Simulation summary

## Ag<sub>3</sub>SnP<sub>7</sub> (010) surface (space group P2<sub>1</sub>/m), half a layer of AgSnP termination above Ag, from the bulk band edges
hybrid DFT (HSE06) results
valence band maximum below the vacuum level: 4.86 eV

## Pb<sub>9</sub>O<sub>4</sub>Br<sub>10</sub> (100) surface (space group P4/n), Pb termination above Br, from the bulk band edges
hybrid DFT (HSE06) results
valence band maximum below the vacuum level: 6.80 eV

## CuC<sub>4</sub>N<sub>2</sub>H<sub>4</sub>Cl<sub>2</sub> (001) surface (space group C2/m), Cl termination above 2 H, from the bulk band edges
r2SCAN+rVV10 results
valence band maximum below the vacuum level: 7.12 eV

## olivine-type Mg2SiS4 (space group Pnma), (100) surface, ending in Mg over 2 S, from the bulk band edges
hybrid DFT (HSE06) results
valence band maximum below the vacuum level: 7.57 eV

## CaYCuTe<sub>3</sub> (10-1) surface (space group P2<sub>1</sub>/m), Ca termination above Te, from the bulk band edges
hybrid DFT (HSE06) results
valence band maximum below the vacuum level: 4.19 eV

## Ag<sub>3</sub>SbF<sub>12</sub> (001) surface (space group P-1), half a layer of F termination above F and 2 F, from the bulk band edges
DFT (r2SCAN) results
valence band maximum below the vacuum level: 8.95 eV

## Y2ScN3 (space group P-3m1), (10-12) surface, ending in Y2ScN3 over Y2ScN3, from the bulk band edges
DFT (r2SCAN) results
valence band maximum below the vacuum level: 3.45 eV

## KY2CuS4 (space group Cmcm), (001) surface, ending in KCuS over S, from the bulk band edges
hybrid DFT (HSE06) results
valence band maximum below the vacuum level: 5.00 eV

## Ca<sub>2</sub>WO<sub>5</sub> (001) surface (space group C2), O termination above Ca, from the bulk band edges
hybrid DFT (HSE06) results
valence band maximum below the vacuum level: 6.19 eV

## ordered CuIn<sub>0.5</sub>Ga<sub>0.5</sub>Te<sub>2</sub> (101) surface (space group I-4), Te termination above Ga, from the bulk band edges
r2SCAN+rVV10 results
valence band maximum below the vacuum level: 4.87 eV

## AgS<sub>2</sub>O<sub>6</sub>F<sub>2</sub> (100) surface (space group P2<sub>1</sub>/c), O termination above SOF, from the bulk band edges
DFT (r2SCAN) results
valence band maximum below the vacuum level: 8.54 eV

## CaMnSi (space group P4/nmm), (001) surface, ending in Ca over Si, from the bulk band edges
DFT (r2SCAN) results
valence band maximum below the vacuum level: 2.27 eV

## B3 MgSe (211) surface, half a layer of MgSe termination above MgSe, from the bulk band edges
hybrid DFT (HSE06) results
valence band maximum below the vacuum level: 7.48 eV

## CaZn<sub>2</sub>Sb<sub>2</sub> (10-12) surface (space group P-3m1), Sb termination above Zn, from the bulk band edges
hybrid DFT (HSE06) results
valence band maximum below the vacuum level: 4.40 eV

## FePS (001) surface (space group P2<sub>1</sub>/c), P termination above S, from the bulk band edges
DFT (r2SCAN) results
valence band maximum below the vacuum level: 5.60 eV

## ZnSiO3 (space group Ibam), (100) surface, ending in O over Si and 2 O, from the bulk band edges
DFT (r2SCAN) results
valence band maximum below the vacuum level: 8.39 eV